Calculated properties

PbGaS [R3̄m, no. 166] | r²SCAN+rVV10 | formation energy per atom -0.39 eV per atom
half-Heusler TiRhSb [F-43m] | r²SCAN | atomic volume 19.0 Å3/atom
Ga₆LaSi [P4/mmm, no. 123] | PET-MAD-S 1.6 (machine-learned potential) | formation energy per atom -0.27 eV per atom
CuLiH [P4/mmm, no. 123] | LDA | formation energy per atom -0.06 eV per atom
Ca2PI [R-3m] | LDA | elastic modulus C33 62.79 GPa | elastic modulus C44 25.13 GPa | Hill-averaged Poisson ratio 0.240 | aggregate compressional wave velocity VP 4.572 km/s | polycrystalline transverse sound velocity 2.674 km/s | θD^el 293.2 K
CuAg₂AsTe₄ [I4̄, no. 82] | HSE | atomic volume 29.9 Å3/atom
Na₂CsSbO₄ [I4̄2m, no. 121] | SevenNet-0+D3(BJ) (machine-learned potential) | elastic modulus C44 15.58 GPa | Hill-averaged Poisson ratio 0.299 | aggregate compressional wave velocity VP 3.813 km/s | polycrystalline transverse sound velocity 2.042 km/s | θD^el 257.7 K
GaIn₂Co₆Cr₃ [Immm, no. 71] | HSE | DOS within ~0.4 eV of EF 0.374 states/eV per atom | spin polarisation near the Fermi level 11.32 % | maximum site-projected spin moment 3.656 Bohr magnetons
post-perovskite PtCaO₃ | LDA (VWN) | calculated bandgap 1.12 eV
CuBa₂LiO₄ [P4/mmm, no. 123] | r²SCAN+rVV10 | calculated bandgap 0.65 eV
ordered AlAs₀.₅Sb₀.₅ [Pmn2₁, no. 31], external pressure of 6 GPa | r²SCAN | longest Sb–neighbour distance in the first coordination sphere 2.596 angstrom | ΔV/V0 -7.613 %
InFeMn₂ [F4̄3m, no. 216] | HSE (remark: not the ground state; doubtful) | lowest zone-centre optic mode frequency (negative when imaginary) 129.0 cm⁻¹
Cd₄ZnSSeTe₃ [Cm, no. 8], keeping the Mg₄ZnSSeTe₃ lattice | r²SCAN | calculated smallest direct gap 1.007 eV
Pd₂TiZrSi₄ [P4mm, no. 99] | r²SCAN | DOS within ~0.2 eV of EF 0.530 states/eV per atom
ordered Zr₀.₅Ti₀.₅Zn₅ [C2/m, no. 12] | HSE | aggregate compressional wave velocity VP 4.747 km/s | polycrystalline transverse sound velocity 2.692 km/s | θD^el 356.7 K
AlSbO₄ [P2/c, no. 13] | HSE | atomic volume 9.9 Å3/atom
L12 InPt₃ [Pm3̄m, no. 221] | optB86b-vdW | lowest zone-centre optic mode frequency (negative when imaginary) 98.81 cm⁻¹
AlCu₂Ir [I4/mmm, no. 139], keeping the NiCu₂Al lattice | r²SCAN | in-plane ρ0 × λ (⊥ c) 9.865 10⁻¹⁶ Ω m² | product of resistivity and electron mean free path along the c direction 6.380 10⁻¹⁶ Ω m²
1T-VSe₂, (0001)-plane biaxial strain: +1.6%, cell clamped out of plane | r²SCAN+D3(BJ)+SOC | DOS within ~0.2 eV of EF 0.541 states/eV per atom | maximum site-projected spin moment 1.360 Bohr magnetons | maximum absolute local orbital moment 0.027 Bohr magnetons
TiNb5 [P-6m2] | LDA (remark: doubtful: the cell and its end members may not have kept one structure) | ΔE_mix vs. P6/mmm Ti and P6/mmm Nb 7.580 meV/atom
CoPdNi4 [Cmmm], +2.25% biaxial strain in the (001) plane, other dimensions held | GGA-PBEsol | lowest zone-centre optic mode frequency (negative when imaginary) 136.8 cm⁻¹
In6PSb5 [P3m1] | r²SCAN | lowest zone-centre optic mode frequency (negative when imaginary) 23.70 cm⁻¹ | mean κ_lat (T = 300 K) 8.896 W/(m·K) | phonon thermal conductivity κph in the plane normal to c at room temperature 9.513 W/(m·K) | lattice thermal conductivity (κxx + κyy + κzz)/3 at room temperature with one isotope per element 8.933 W/(m·K)
PbCaSO₆ [P312, no. 149] | HISS+SOC | calculated bandgap 4.47 eV
YGeS [P4/nmm] | GGA-PBEsol | DOS within ~0.2 eV of EF 0.335 states/eV per atom | G_Hill 56.26 GPa | Young's modulus (Voigt–Reuss–Hill average) 139.1 GPa | elastic modulus C11 181.5 GPa | elastic modulus C12 61.91 GPa | elastic modulus C13 39.09 GPa